Within PBE0-D3(BJ) on r²SCAN+rVV10 geometries, the reaction Zn-O + H2 → Zn-H + H-O of one molecule with one Zn-O bond in non-crystalline Zn2SiO4 (bond length 2.01 Å, site chosen for a low product, attacked atom Zn (5 O), leaving atom O (1 Si, 2 Zn, at 95° and 140° to the bond)) (remark: a learned potential made the glass; reducing the cations instead may be far more favourable) is found to have a computed gap of the cell at Γ (at the transition state) of 4.93 eV and a computed gap of the cell at Γ (in the product) of 4.91 eV.
Within PBE0-D3(BJ) on r²SCAN+rVV10 geometries, the reaction Si-H + HCl → Si-Cl + H2 of one molecule with one Si-H bond in hydrogenated amorphous silicon carbonitride (SiCN:H) with 21% H (modelled as Si46N32C26H28) (at one 1.49 Å bond picked as typical, with the attacked Si bonded to 1 H, 1 N and 2 C, and the leaving H to 1 Si) (remark: the glass is a bond-switching model; this glass's gap and easiest reactions may be those of defects) is found to have a computed gap of the cell at Γ (before the molecule comes) of 3.17 eV, a computed gap of the cell at Γ (with the molecule beside it, before it reacts) of 2.80 eV, a computed gap of the cell at Γ (at the transition state) of 2.86 eV and a computed gap of the cell at Γ (in the product) of 2.86 eV.
The reaction S-S + NH3 → S-NH2 + H-S of one molecule with one S-S bond in non-crystalline GeS2 (chosen typical bond 2.02 Å, attacked S 1×S + 1×Ge, leaving S 1×S + 1×Ge at 105° to the bond) was studied in PBE0-D3(BJ) on r²SCAN+rVV10 geometries (remark: a learned potential made the glass; the highest of 2 saddles), where its computed gap of the cell at Γ (at the transition state) equals 2.87 eV.
Within r²SCAN+rVV10, the reaction Zn-O + HF → Zn-F + H-O of one molecule with one Zn-O bond in amorphous ZnSnO3 (at one 2.07 Å bond picked for a low transition state, with the attacked Zn bonded to 4 O, and the leaving O to 3 Zn and 1 Sn at angles of 97°, 111° and 125° to the bond) (remark: a learned potential made the glass) is found to have a computed gap of the cell at Γ (before the molecule comes) of 1.24 eV.
The reaction Ta-N + HCl → Ta-Cl + H-N of one molecule with one Ta-N bond in non-crystalline Ta3N5 (for cleavage of one 2 Å bond selected for a low transition-state energy, where the attacked Ta has 5 N neighbors and the departing N has 3 Ta neighbors, with angles of 113° and 137° to the bond at that N) was studied in PBE0-D3(BJ) on r²SCAN+rVV10 geometries (remark: a learned potential made the glass; the molecule splits at another bond first; the attacked bond doesn't fully break), where its computed gap of the cell at Γ (in the product) equals 3.04 eV.
The reaction Si-O + CH3OH → Si-OCH3 + H-O of one molecule with one Si-O bond in porous OSG (SiCOH) with CH3/Si = 2/3 (Si27C18O45H54 cell) (one typical bond, r = 1.61 Å, θ(Si–O–Si) = 143°, nearest neighbors of attacked Si: 4 O, of leaving O: 2 Si) was studied in PBE0-D3(BJ) on r²SCAN+rVV10 geometries (remark: the glass is a bond-switching model), where its computed gap of the cell at Γ (before the molecule comes) equals 7.70 eV, its computed gap of the cell at Γ (with the molecule beside it, before it reacts) equals 7.10 eV and its computed gap of the cell at Γ (in the product) equals 7.63 eV.
Within PBE0-D3(BJ) on r²SCAN+rVV10 geometries, the reaction Hf-O + H2 → Hf-H + H-O of one molecule with one Hf-O bond in non-crystalline Hf2Si2O5N2 (at one representative 2.11 Å Hf–O bond, attacked Hf coordinated by 4 O and 2 N, leaving O by 1 Si and 2 Hf at 97° and 100° to that bond) (remark: a learned potential made the glass) is found to have a computed gap of the cell at Γ (before the molecule comes) of 4.96 eV, a computed gap of the cell at Γ (with the molecule beside it, before it reacts) of 5.17 eV and a computed gap of the cell at Γ (at the transition state) of 5.06 eV.
Within PBE0-D3(BJ) on r²SCAN+rVV10 geometries, the reaction Si-Si + HCl → Si-Cl + H-Si of one molecule with one Si-Si bond in hydrogenated a-Si containing 10 atomic percent hydrogen (represented by H12Si108) (attack on Si bonded to 4 Si at one representative 2.41 Å bond, displacing Si bonded to 4 Si at 90°, 107° and 118° to the breaking bond) (remark: a learned potential made the glass) is found to have a computed gap of the cell at Γ (before the molecule comes) of 2.44 eV, a computed gap of the cell at Γ (with the molecule beside it, before it reacts) of 2.47 eV and a computed gap of the cell at Γ (in the product) of 2.46 eV.
The reaction B-O + H2 → B-H + H-O of one molecule with one B-O bond in borosilicate glass with four B to 15 Si (modelled as Si30B8O72) (at one 1.37 Å bond picked for a low transition state, with the attacked B bonded to 3 O, and the leaving O to 1 B and 1 Si at an angle of 125° to the bond) was studied in PBE0-D3(BJ) on r²SCAN+rVV10 geometries (remark: the glass is a bond-switching model), where its computed gap of the cell at Γ (before the molecule comes) equals 8.24 eV and its computed gap of the cell at Γ (with the molecule beside it, before it reacts) equals 8.29 eV.
Within PBE0-D3(BJ) on r²SCAN+rVV10 geometries, the reaction Zr-O + HBr → Zr-Br + H-O of one molecule with one Zr-O bond in amorphous ZrO2 (at one 2.18 Å bond picked as typical, with the attacked Zr bonded to 7 O, and the leaving O to 3 Zr at angles of 102° and 103° to the bond) (remark: a learned potential made the glass; the attacked bond doesn't fully break) is found to have a computed gap of the cell at Γ (at the transition state) of 5.78 eV and a computed gap of the cell at Γ (in the product) of 5.80 eV.
The reaction Si-C + HCl → Si-Cl + H-C of one molecule with one Si-C bond in amorphous SiOCN with 11% H (modelled as Si40O40N18C10H14) (at one 1.98 Å bond picked for a low transition state, with the attacked Si bonded to 3 O and 1 C, and the leaving C to 2 H and 2 Si at angles of 101°, 102° and 140° to the bond) was studied in r²SCAN+rVV10 (remark: the glass is a bond-switching model; a higher saddle may lie on the way), where its computed gap of the cell at Γ (at the transition state) equals 1.66 eV.
Within PBE0-D3(BJ) on r²SCAN+rVV10 geometries, the reaction Si-C + H2S → Si-SH + H-C of one molecule with one Si-C bond in OSG network (SiCOH) of composition Si32C16O48H32 whose bridging units are 25% CH2 (scission of one 1.9 Å bond chosen for its low-energy product, with 1 O and 3 C around the attacked silicon and 2 H and 2 Si around the leaving carbon, whose other bonds lie 108°, 109° and 117° from it) (remark: the glass is a bond-switching model) is found to have a computed gap of the cell at Γ (before the molecule comes) of 7.13 eV, a computed gap of the cell at Γ (with the molecule beside it, before it reacts) of 6.33 eV, a computed gap of the cell at Γ (at the transition state) of 5.82 eV and a computed gap of the cell at Γ (in the product) of 6.43 eV.
Within PBE0-D3(BJ) on r²SCAN+rVV10 geometries, the reaction Hf-O + NH3 → Hf-NH2 + H-O of one molecule with one Hf-O bond in non-crystalline HfAl2O5 (one Hf–O bond (3.89 Å, chosen for a low saddle-point energy), Hf under attack 6-fold coordinated by O, leaving O shared by 1 Al and 2 Hf at 64°, 67° and 134° to the bond) (remark: a learned potential made the glass; the attacked bond doesn't fully break) is found to have a computed gap of the cell at Γ (in the product) of 6.40 eV.
Within PBE0-D3(BJ) on r²SCAN+rVV10 geometries, the reaction Ge-O + HBr → Ge-Br + H-O of one molecule with one Ge-O bond in non-crystalline GeO2 (one scissile bond of 1.75 Å selected for a low-lying transition state, with 4 O around the target Ge and 2 Ge around the leaving O, whose other bond is at 127° to it) (remark: a learned potential made the glass) is found to have a computed gap of the cell at Γ (before the molecule comes) of 6.01 eV, a computed gap of the cell at Γ (with the molecule beside it, before it reacts) of 4.67 eV and a computed gap of the cell at Γ (in the product) of 5.33 eV.
Within PBE0-D3(BJ) on r²SCAN+rVV10 geometries, the reaction B-N + H2S → B-SH + H-N of one molecule with one B-N bond in amorphous sp²-bonded BN (at one 1.41 Å bond picked for a low transition state, with the attacked B bonded to 3 N, and the leaving N to 3 B at angles of 112° and 123° to the bond) (remark: the glass is a bond-switching model) is found to have a computed gap of the cell at Γ (before the molecule comes) of 4.03 eV and a computed gap of the cell at Γ (with the molecule beside it, before it reacts) of 4.04 eV.
The reaction Nb-O + HCl → Nb-Cl + H-O of one molecule with one Nb-O bond in non-crystalline Nb2O5 (one scissile bond of 1.79 Å selected for a low-lying transition state, with 6 O around the target Nb and 2 Nb around the leaving O, whose other bond is at 144° to it) was studied in PBE0-D3(BJ) on r²SCAN+rVV10 geometries (remark: a learned potential made the glass; the molecule falls apart with no barrier; the attacked bond doesn't fully break), where its computed gap of the cell at Γ (in the product) equals 4.98 eV.
The reaction La-O + H2 → La-H + H-O of one molecule with one La-O bond in non-crystalline La2O3 (at one 2.44 Å bond chosen for a low-lying TS, where the attacked La has 6 O neighbors and the leaving O has 4 La, at 90°, 119° and 137° to the bond) was studied in PBE0-D3(BJ) on r²SCAN+rVV10 geometries (remark: a learned potential made the glass), where its computed gap of the cell at Γ (before the molecule comes) equals 5.41 eV and its computed gap of the cell at Γ (with the molecule beside it, before it reacts) equals 5.52 eV.
Within r²SCAN+rVV10, the reaction As-Se + HCl → As-Cl + H-Se of one molecule with one As-Se bond in non-crystalline As2Se3 (one scissile bond of 2.42 Å selected for a low-lying transition state, with 3 Se around the target As and 2 As around the leaving Se, whose other bond is at 105° to it) (remark: a learned potential made the glass; the attacked bond doesn't fully break) is found to have a computed gap of the cell at Γ (at the transition state) of 1.23 eV and a computed gap of the cell at Γ (in the product) of 1.26 eV.
Within PBE0-D3(BJ) on r²SCAN+rVV10 geometries, the reaction C=C + HBr → C(Br)-CH of one molecule with one C=C bond in hydrogenated amorphous carbon (a-C:H, 36 at.% H, C96H54 cell) (at one 1.35 Å bond picked for a low transition state, with the attacked C bonded to 1 H and 2 C, and the double bond's other C to 1 H and 2 C at angles of 118° and 125° to the bond) (remark: the glass is a bond-switching model) is found to have a computed gap of the cell at Γ (before the molecule comes) of 3.67 eV and a computed gap of the cell at Γ (in the product) of 3.84 eV.
Within PBE0-D3(BJ) on r²SCAN+rVV10 geometries, the reaction Zn-O + CH3OH → Zn-OCH3 + H-O of one molecule with one Zn-O bond in non-crystalline InGaZnO4 (at one 1.99 Å bond picked for a low product, with the attacked Zn bonded to 5 O, and the leaving O to 1 Ga, 2 Zn and 1 In at angles of 88°, 104° and 137° to the bond) (remark: a learned potential made the glass; the molecule splits at another bond first; the attacked bond doesn't fully break) is found to have a computed gap of the cell at Γ (in the product) of 3.41 eV.
Within PBE0-D3(BJ) on r²SCAN+rVV10 geometries, the reaction Mg-O + HCl → Mg-Cl + H-O of one molecule with one Mg-O bond in non-crystalline MgSiO3 (one Mg–O bond (3.71 Å, chosen for a low saddle-point energy), Mg under attack 5-fold coordinated by O, leaving O shared by 2 Si and 1 Mg at 66°, 116° and 143° to the bond) (remark: a learned potential made the glass; the molecule falls apart with no barrier; the attacked bond doesn't fully break) is found to have a computed gap of the cell at Γ (in the product) of 6.33 eV.
The reaction Si-N + HBr → Si-Br + H-N of one molecule with one Si-N bond in amorphous SiBCN with 8% H (modelled as Si28B24N54C8H10) (at one 1.67 Å bond picked as typical, with the attacked Si bonded to 3 N and 1 C, and the leaving N to 3 Si at angles of 124° and 140° to the bond) was studied in PBE0-D3(BJ) on r²SCAN+rVV10 geometries (remark: the glass is a bond-switching model; this glass's gap and easiest reactions may be those of defects), where its computed gap of the cell at Γ (before the molecule comes) equals 3.82 eV and its computed gap of the cell at Γ (with the molecule beside it, before it reacts) equals 3.88 eV.
The reaction In-O + HBr → In-Br + H-O of one molecule with one In-O bond in non-crystalline In2O3 (at one representative 2.19 Å In–O bond, attacked In coordinated by 6 O, leaving O by 4 In at 97°, 98° and 99° to that bond) was studied in PBE0-D3(BJ) on r²SCAN+rVV10 geometries (remark: a learned potential made the glass; the molecule falls apart with no barrier), where its computed gap of the cell at Γ (in the product) equals 2.46 eV.
The reaction Si-O + HBr → Si-Br + H-O of one molecule with one Si-O bond in FSG (SiOF) with 7 at.% F (modeled as Si36F8O68) (single site chosen for a low-energy product: bond length 1.63 Å, Si under attack with 4 O neighbors, departing O with 2 Si neighbors and a bond angle of 128°) was studied in PBE0-D3(BJ) on r²SCAN+rVV10 geometries (remark: the glass is a bond-switching model), where its computed gap of the cell at Γ (before the molecule comes) equals 8.41 eV, its computed gap of the cell at Γ (with the molecule beside it, before it reacts) equals 7.11 eV and its computed gap of the cell at Γ (in the product) equals 7.58 eV.